LaTa3O9 (C2/m)
functional: r²SCAN
shear modulus: 92.7 GPa
Young's modulus: 244 GPa
Poisson's coefficient ν: 0.32
ρ: 7.49 g/cm3
bulk modulus: 221 GPa
AU: 1.1